{"formula": "α-cristobalite SiO2(101) slab terminated by 4.9 single Si–OH groups per nm² of surface", "case": "etch step (*NH)(*O)2SiF + HF(g) + HF(g) → (*NH)(*O)SiF2 + *OH + HF(g) (HF breaking the Si-O back bond, with a second HF as the proton's relay; NH in place of one of the site's O neighbours), 1.63 nm² supercell", "xc": "transition-state theory on rev-vdW-DF2//r2SCAN+rVV10", "remark": "r2SCAN+rVV10 missed its lab check on barriers; a higher saddle may lie on the way", "log10 of the rate constant in s⁻¹ for reaction from the adsorbed state at 25 °C": -11.3, "log10 of the rate constant in s⁻¹ for reaction from the adsorbed state at 250 °C": -1.6, "log10 of the rate constant in s⁻¹ for reaction from the adsorbed state at 600 °C": 3.6}
{"formula": "Si(001)-(2×1):H surface with SB steps of the rebonded type, bare only at the reaction site", "case": "reaction GeCl2(g) → GeCl2* (addition to dangling bonds; the Ge atom bridges the two sites) at the two atoms of the upper terrace's last dimer (bare Si and bare Si), surface cell area 4.73 nm²", "xc": "transition-state theory on HSE06-D3(BJ)//r2SCAN+rVV10 with a ωB97M-V cluster correction", "remark": "r2SCAN+rVV10 missed its lab check on barriers; a lower path may exist", "log10 of the rate constant in s⁻¹ from the adsorbed state at 400 °C": 9.9, "log10 of the rate constant in s⁻¹ from the adsorbed state at 600 °C": 10.5, "log10 of the rate constant in s⁻¹ from the adsorbed state at 800 °C": 10.9, "log10 of the rate constant in s⁻¹ from the adsorbed state at 1000 °C": 11.2}
{"formula": "Si(001)-(2×1):H surface with SB steps of the rebonded type, bare only at the reaction site", "case": "reaction SiH2Cl2(g) → SiH2Cl* + Cl* (dissociative adsorption) at two neighbouring rebonded atoms at a step's foot (bare Ge and bare Ge), surface cell area 4.73 nm²", "xc": "transition-state theory on r2SCAN+rVV10", "remark": "this method missed its lab check on barriers", "log10 of the rate constant in s⁻¹ from the adsorbed state at 800 °C": 11.2, "log10 of the rate constant in s⁻¹ from the adsorbed state at 1000 °C": 11.3}